Simulation summary

PBEsol predicts that the lanthanum iron nickel oxide La2FeNiO6 in #148 has a formation enthalpy of -2.4 eV atom⁻¹. PET-MAD-S 1.6 (machine-learned potential) gives Sn6SiC in #156 a formation enthalpy of 0.5 eV atom⁻¹. SevenNet-l3i5 (machine-learned potential) gives AuAsO4 in #15 a formation enthalpy of -0.7 eV atom⁻¹. PBEsol gives the strontium vanadium fluoride SrVF6 in #166 a formation enthalpy of -3.3 eV atom⁻¹. LDA gives In7Sn2 in P-31m (remark: doubtful: it includes the strain energy of another functional's geometry) a formation enthalpy of 0.0 eV atom⁻¹. r²SCAN predicts that the magnesium cadmium zinc sulfide MgCd3Zn6S10 in #6 has a formation enthalpy of -1.0 eV atom⁻¹. SCAN predicts that PbHg4Te5 in I-4m2 (remark: doubtful: it includes the strain energy of another functional's geometry) has a formation enthalpy of -0.1 eV atom⁻¹. LDA predicts that AuCu4Ag2In2 in C2/m (remark: doubtful: it includes the strain energy of another functional's geometry) has a formation enthalpy of 0.0 eV atom⁻¹.